First-principles data

LAK on r²SCAN geometries predicts that an O atom (bonded to 2 In and 2 Zn; 3.48 Å from the defect) at an O vacancy holding one H (charge -1; as H on metal; the missing O was bonded to 2 In and 2 Zn; nearest metals Zn at 1.8 Å, In at 1.9 Å, In at 1.9 Å, Zn at 2.5 Å and Zn at 3.1 Å) in amorphous In-Ga-Zn-O (In:Ga:Zn = 5:1:6) (remark: such values missed their lab check; a learned potential made the glass; the structure isn't a minimum in HSE06; metals trap two of the electrons, and in HSE06 such forms are almost never as stable as charge +1) has a quadrupole coupling C_Q of ¹⁷O of 2.62 MHz.

r²SCAN with semicore states gives an In atom (bonded to 5 O at 2.07 to 2.21 Å) in amorphous oxide of In and Ga in the atomic ratio 1:1 (non-defective cell, melt-quench realization 5) (remark: such values missed their lab check, which had only other elements; a learned potential made the glass) a quadrupole coupling C_Q of ¹¹⁵In of 321 MHz.

PBE0-D3(BJ) on r²SCAN+rVV10 geometries predicts that the reaction Si-O + H2S → Si-SH + H-O of one molecule with one Si-O bond in amorphous HfSiO4 (at one 1.62 Å bond picked as typical, with the attacked Si bonded to 4 O, and the leaving O to 2 Si at an angle of 138° to the bond) (remark: barely checked against measurements; a learned potential made the glass; probably about 0.2 eV too low, to judge by coupled cluster on molecules; the search is unsure in glasses with a metal) has a transition-state energy (relative to the free gas and the empty glass) of 2.45 eV and an activation barrier (from the molecule's lowest state beside the bond) of 2.51 eV.

PBEsol on r²SCAN+rVV10 geometries gives a free-standing (111) slab of monoclinic (P21/c) Hf<sub>0.5</sub>Zr<sub>0.5</sub>O<sub>2</sub> with 6 cation layers (Hf and Zr in alternate planes, bare, doped with 1 Ge for Hf per 49 Å² cell, dopants in the second cation layer) (remark: not checked against measurements) a solution energy (taking up rutile GeO2 and giving off monoclinic HfO2) of 0.635 eV per Ge and a change on doping in the vacuum-level step (face near the dopants minus far face) of 0.12 eV.

r2SCAN gives Zn diffusion by exchange with a vacancy in NbB<sub>2</sub> (niobium diboride) (#191) (substituting for Nb, as a complex with a vacant Nb site) a Bader charge of Zn (in the lowest state) of 0.76 e, a magnetic moment of Zn (in the lowest state) of 0 μB, a relaxation volume (in the lowest state) of -3.6 Å³ and a shortest Zn-B distance (in the lowest state) of 2.10 Å.

TASK on r²SCAN geometries predicts that the P6₃mc phase of ZnO with 1.39% of its zinc atoms replaced by beryllium (5.9×10²⁰ cm⁻³) (neutral dopants arranged periodically, fixed undoped r2SCAN cell, without spin-orbit interaction) (remark: the same calculation in HSE06 missed its lab check) has a calculated change in the band gap on doping (between the host-like band edges) of 0.035 eV.

DD-RSH-CAM gives Cu at an interstitial site (Cu<sub>i</sub>) in Si<sub>2</sub>CN<sub>4</sub> (silicon carbodiimide nitride) (#41) (remark: a lower state may be missing; a charge may not be stable; this method missed its lab check on levels) a zero phonon line (hole capture at charge 0) of 5.21 eV, a relaxation energy (hole capture at charge 0) of 2.47 eV, a mean phonon energy (hole capture at charge 0) of 92 meV, a classical barrier to nonradiative capture (hole capture at charge 0) of 0.76 eV, an emission peak if radiative (hole capture at charge 0) of 2.75 eV and an emission width at 300 K (hole capture at charge 0) of 1.15 eV.

r2SCAN predicts that interstitial Cr (Cr<sub>i</sub>) diffusion in Nb<sub>2</sub>N (niobium subnitride) (#162) has a Bader charge of Cr (at the transition state) of -0.09 e, a magnetic moment of Cr (at the transition state) of 0 μB, a relaxation volume (at the transition state) of 12.8 Å³, a shortest Cr-Nb distance (at the transition state) of 2.05 Å and a shortest Cr-N distance (at the transition state) of 2.15 Å.

r²SCAN+rVV10 gives Mg and Hf co-doped wurtzite AlN (16.7% and 16.7% of cation sites, respectively) ((0001) film with ε<sub>xx</sub> = ε<sub>yy</sub> = -2% in the film plane, one Al<sub>32</sub>Mg<sub>8</sub>Hf<sub>8</sub>N<sub>48</sub> SQS supercell, all dipoles reversed together via the layered hexagonal structure) (remark: this method missed its lab check; real films switch at far lower fields) an intrinsic coercive field from the path's steepest slope (forward) of 32.9 MV/cm and an intrinsic coercive field from the path's steepest slope (backward) of 32.4 MV/cm.

harmonic transition-state theory on optB88-vdW//rev-vdW-DF2 gives the reaction Co(iPr-dad)2* → Co(CH3CH(CH3)NCHCNCH(CH3)CH3)(iPr-dad)* + H* on Co/Si-terminated CoSi(100) precovered with 10.2 H per nm² (1.56 nm² cell, iPr-dad: 1,4-diisopropyl-1,4-diazabutadiene) (remark: the same calculation in rev-vdW-DF2 missed its lab check on clean surfaces' barriers; any barrier to entering the layer is left out; may be too fast, as any rise to the separated fragments isn't counted) a log10 of the reaction probability per collision from the gas (300 °C, if the layer doesn't block it) of -8.0.

rev-vdW-DF2//r²SCAN+rVV10 gives the reaction N(surface) + 3 HF(g) → 3 F(surface) + NH3(g) on rearranged form of amorphous Si<sub>3</sub>N<sub>4</sub> with F and NH, after replacing 1.7 N per nm² by 3 F each (cell area 1.16 nm²) (remark: not checked against measurements; a rebuilt layer, which a real surface needn't reach; its edge-sharing tetrahedra may be unusually reactive; one patch of a glass that a learned potential made) a mean reaction energy (from zero up to this coverage) of -4.40 eV and a mean reaction energy (from 0.9 per nm² up to this coverage) of -4.50 eV.

r2SCAN gives a Zn atom (bonded to 5 O; to 4 O without the defect; 3.28 Å from the defect) at interstitial H (charge -1; as H on metal; nearest metals Ga at 1.5 Å, Ga at 2.4 Å, Ga at 2.6 Å, Ga at 3.0 Å and Ga at 3.1 Å) in amorphous oxide of Ga and Zn in the atomic ratio 5:1 (remark: such values missed their lab check; a learned potential made the glass; usually not the lowest form at this charge) a quadrupole coupling C_Q of ⁶⁷Zn of 13.4 MHz and a field-gradient asymmetry η of 0.66.

r2SCAN predicts that an In atom (bonded to 6 O; 3.93 Å from the defect) at an O vacancy (charge +2; the missing O was bonded to 2 Ga and 2 Zn; nearest metals Ga at 2.1 Å, Zn at 2.2 Å, Zn at 2.3 Å, Ga at 2.4 Å and In at 3.4 Å) in a-InGaZnO<sub>4</sub> obtained at a quenching rate of 3 K ps⁻¹ (remark: such values missed their lab check, which had only other elements; a learned potential made the glass) has a quadrupole coupling C_Q of ¹¹⁵In of -148 MHz and a field-gradient asymmetry η of 0.67.

r²SCAN+rVV10 predicts that Pd_n (n = 6) on O-precovered W(110) (½ ML O in threefold hollows, 2×1 periodicity) (lowest-energy flat-lying configuration) (remark: the flat form isn't level) has a shortest Pd-Pd distance within the cluster of 2.75 Å, a shortest distance to a surface O atom of 2.04 Å, a net Bader charge on the cluster of -1.32 e, a net Hirshfeld spin moment on the cluster of 0.0 μB and an adhesion energy against the free cluster frozen in this shape (positive if bound) of 17.20 eV.

binary-encounter-Bethe (BEB) theory on G0W0 levels//ωB97X-D3(BJ) predicts that gaseous AlH2(NH3) (name: amminedihydridoaluminium) (remark: not checked against measurements) has an electron-impact ionization rate coefficient (Maxwellian electrons, kT = 2 eV) of 1.3e-15 m³/s, an electron-impact ionization rate coefficient (Maxwellian electrons, kT = 3 eV) of 5.8e-15 m³/s, an electron-impact ionization rate coefficient (Maxwellian electrons, kT = 5 eV) of 2.3e-14 m³/s and an electron-impact ionization rate coefficient (Maxwellian electrons, kT = 10 eV) of 8.2e-14 m³/s.

r²SCAN+rVV10//rev-vdW-DF2 gives Si-terminated HfSi(210) (lattice constants b < c < a) with adsorbed SiI<sub>3</sub>N(CH<sub>3</sub>)<sub>2</sub> (remark: the same calculation in rev-vdW-DF2 missed its lab check on binding energies; an adsorbate has partly split; some starts fell apart, so it may be short-lived) a harmonic free energy of adsorption at 10 Pa (200 °C) of -1.09 eV, a harmonic free energy of adsorption at 10 Pa (300 °C) of -0.81 eV and a harmonic free energy of adsorption at 10 Pa (400 °C) of -0.54 eV.

harmonic transition-state theory on optB88-vdW//rev-vdW-DF2 predicts that the reaction Co(CO)(NO)* → Co(NO)* + CO* on Al/Co-terminated CoAl(110) precovered with 11.0 O per nm² (A = 0.91 nm²) (remark: the same calculation in rev-vdW-DF2 missed its lab check on clean surfaces' barriers; the surface itself rearranges; the layer rearranges into a higher form than its reference, and a lower one may exist; the program warned about an electronic state) has a log10 of the backward rate constant in s⁻¹ (300 °C, per site at unit coverages) of 3.7.

detailed balance with unit sticking on RPBE//rev-vdW-DF2 predicts that Al(CH<sub>3</sub>)Cl<sub>2</sub> adsorbate on D0₂₃-type ZrAl<sub>3</sub>(110), Al termination (remark: the same calculation in rev-vdW-DF2 missed its lab check on binding energies) has a log10 of the desorption rate constant in s⁻¹ (200 °C) of 6.0, a log10 of the desorption rate constant in s⁻¹ (300 °C) of 7.8 and a log10 of the desorption rate constant in s⁻¹ (400 °C) of 9.1.

LDA predicts that an antiparallel bilayer of MgBr2 on GaSe in AbbA AcB stacking (sites lettered from the bottom, anions in capitals, strained to a common lattice) (remark: not checked against measurements) has an energy relative to AbbA BaC stacking of 45.00 meV per unit cell, an interlayer spacing between the facing atomic planes of 3.801 Å and an electrostatic potential step (vacuum above minus below) of 39.2 mV.

r²SCAN+rVV10 with HSE06 band edges + a hydrogenic model with r²SCAN's band mass predicts that Cu at the Sb position (Cu<sub>Sb</sub>) in BiSbTe<sub>3</sub> (#10) (atomically ordered alloy, growth limit most favourable to defect formation, copper and antimony chemical potentials of -0.14 and -0.33 eV, respectively, measured from the elements) (remark: an unsure finite-size correction; not checked against measurements) has a formation energy with Fermi level at valence band top (charge -1) of 0.85 eV.

r2SCAN predicts that a Si dangling bond (backed by two O and one Si) with added CH3 near the interface of SiO2 on Si0.75Ge0.25(110) strained to Si (depth in a-SiO<sub>2</sub> = 1.4 Å, relative to interface 1) (remark: one site in one model; the site was built around H, so may be tight; a lower structure may be missing; not checked against measurements) has a passivation reaction energy (negative if exothermic) exchanging atoms with graphite and H2 molecules (Fermi level at mid-gap of Si0.75Ge0.25) of -2.08 eV and a passivation reaction energy (negative if exothermic) from CH4, releasing 1/2 H2 (Fermi level at mid-gap of Si0.75Ge0.25) of -0.84 eV.

PBEsol predicts that diffusion of the pair of substitutional Si and a vacancy on Ta sites along the (0001) twin boundary in WC-type TaN (remark: not checked against measurements; not relaxed in its magnetic state) has a segregation energy from the same defect in bulk TaN (negative if bound) of -1.10 eV.

ωB97M-V/SMD//B3LYP-D4 predicts that the aqueous cleavage of the Si-Ge bond of SiH(GeH3)2-GeH3 (a cluster model of SiGe) by acid hydrolysis with H3O⁺ (3 further explicit waters, etchant at 1 mol/L, direct path with no adduct) (remark: this method missed its lab check; the change with temperature is unreliable; probably too high, as the hydronium must stay beside the bond; ωB97M-V's barriers for Ge and SiGe are far above those from measured etch rates) has a Gibbs energy barrier at 80 °C (largest rise from the reactants or any minimum reached first) of 182.1 kJ/mol, a log10 of the Eyring rate per bond in s⁻¹ (80 °C, 1 mol/L of etchant) of -14.1, a Gibbs energy barrier at 160 °C (largest rise from the reactants or any minimum reached first) of 198.3 kJ/mol and a log10 of the Eyring rate per bond in s⁻¹ (160 °C, 1 mol/L of etchant) of -11.0.

rev-vdW-DF2 predicts that RuO<sub>4</sub> on H-precovered (12.3 H/nm²) Ru/Si-terminated CsCl-type RuSi(110) (A = 0.97 nm²) (remark: the surface itself rearranges; the layer rearranges into a higher form than its reference, and a lower one may exist; an adsorbed state may be short-lived) has a net Bader charge on the adsorbate of -3.88 e, a work function change on adsorption of 0.30 eV and a highest harmonic wavenumber of the adsorbate of 629 cm-1.